Simulation summary

Calculations on a neutral O vacancy (site 2 of 4) in MgZn3O4 in P3m1 (32-atom cell, from the pure elements) with PBE+D3(BJ) (remark: doubtful: it includes the strain energy of another functional's geometry) yield a defect formation energy of 4.30 eV.
With PBE, we obtain for BaSrTi2O6 in Fm-3m (remark: doubtful: the cell and its end members may not have kept one structure) an E_mix (ref. SrTiO3 and BaTiO3, both I4/mcm) of 7.655 meV per atom.
Calculations on the (11-20) surface of Al3P2As in P3m1 (3.9 Å film) with RPBE+D3 yield a VBM depth below vacuum of 5.84 eV.
With PET-OMAD-S (machine-learned potential), we obtain for a sheet of TiPd2Te4Se2 in P3m1 (1 layer) (remark: doubtful: it includes the strain energy of another functional's geometry) a formation enthalpy of -0.41 eV atom⁻¹.
With HSE06, we obtain for a freestanding sheet of ZrSnS4 in P2/m (2 layers) a VBM depth below vacuum of 7.18 eV.
Calculations on Se_Br (5-fold site) in tetragonal CsAuBr3 perovskite in I4/mmm (1 in 18) with r2SCAN yield a calculated largest spacing between adjacent energy levels near the Fermi level of 1.151 eV and a calculated electronic gap between occupied and empty levels of 0.000 eV. Measurements on undoped CsAuBr3 (distorted perovskite, I4/mmm) find an optical gap of 1.6 eV (optical reflectivity).
With PET-OMat-S (machine-learned potential), we obtain for MgHg3ZnTe5(1 0 0) surface in Imm2 (4.5 Å film) a surface formation energy of 0.13 J/m^2.
With PBEsol, we obtain for tetragonal SrHfO3(1 0 0) surface (8.6 Å film) a mean nearest-neighbour distance of 2.098 angstrom, an extent of the slab's atomic coordinates along the surface normal of 7.601 angstrom and a shortest interatomic distance of 1.916 angstrom.
With PBEsol, we obtain for Si(0 0 1) surface (6.8 Å film, hydrogen-capped) a γ (relative to bulk and molecular H2) of 0.486 J/m^2.
Calculations on BiSbSe3(0 1 0) surface in Cc (14.9 Å film) with PET-OMat-S+D3(BJ) (machine-learned potential) yield a surface formation energy of 0.35 J/m^2.
With PBE, we obtain for HfMoSi(0 1 0) surface in Pnma (5.2 Å film) a density of states within about 0.2 eV of the Fermi energy of 0.911 states/eV per atom.
Calculations on SrPtIn2(0 0 1) surface in Cmcm (12.0 Å film) with PBE (remark: doubtful) yield a density of states within about 0.2 eV of the Fermi energy of 0.575 states/eV per atom.
With r2SCAN, we obtain for neutral Va_As in chalcopyrite ZnGeAs2 (32-atom cell) a mean outward NN displacement Δr around the defect of 0.040 angstrom and a greatest distance moved by any host atom of 0.415 angstrom.
Calculations on a freestanding sheet of HfSSe in P3m1 (3 layers) with PBE yield a m_e* of 0.39 mₑ.
With PBEsol, we obtain for the (10-11) surface of trigonal Te in P3121 (8.4 Å film) (remark: doubtful) a mean nearest-neighbour distance of 2.755 angstrom and a shortest interatomic distance of 2.653 angstrom.
With r2SCAN, we obtain for a vanadium substitutional on Mo (site 2 of 3) in a sheet of TaMo3Se8 (1 in 9) a density of states within about 0.4 eV of the Fermi energy of 0.410 states/eV per atom.
With PBEsol, we obtain for SnSi3 in Cm a bulk modulus B_0 of 74 GPa.
Calculations on TiBiRu2O6 in R3 with PBEsol yield a V/N of 11.5 Å3/atom.
Calculations on ScInGa2O6(10-10) surface in P-3m1 (5.7 Å film) with SevenNet-l3i5 (machine-learned potential) yield a surface formation energy of 0.77 J/m^2.
With BLYP, we obtain for cuprite-type Ag2O(1 1 1) surface (10.9 Å film) a VBM depth below vacuum of 4.79 eV.
Calculations on Y2ZnS4 in Fd-3m with PBEsol yield a lattice parameter a of 10.86 angstrom, a density ρ of 3.850 g/cc, a mean nearest-neighbour distance of 2.466 angstrom and an avg. distance from Zn to its 4 NNs of 2.371 angstrom.
With r²SCAN+SOC, we obtain for Hf_Ta in Ti2TaNbRu4 in P4/mmm (1 in 4) (remark: doubtful) a density of states within about 0.4 eV of the Fermi energy of 0.650 states/eV per atom.
With HSE06, we obtain for HfSnZr2O6S2 in Fmm2 a calculated largest spacing between adjacent energy levels near the Fermi level of 3.153 eV and a calculated electronic gap between occupied and empty levels of 3.153 eV.
With PBE, we obtain for IrRu3Rh6Ni2Al12 in Fmm2 a density ρ of 8.070 g/cc, a mean nearest-neighbour distance of 2.557 angstrom, a lattice parameter a of 6.062 angstrom, a unit cell dimension b of 8.381 angstrom, a unit cell dimension c of 25.18 angstrom and an avg. distance from Ru to its 8 NNs of 2.586 angstrom.